DFT results

With r²SCAN, we obtain for a nitrogen interstitial defect in RuTi [Pm-3m] (energetically preferred site, N with 2 Ru and 4 Ti neighbors) a closest N-Ru contact of 1.93 angstrom, a closest N-Ti contact of 2.09 angstrom and a separation of the nitrogen atom from the closest ideal N-neighboring ruthenium lattice site of 1.53 angstrom.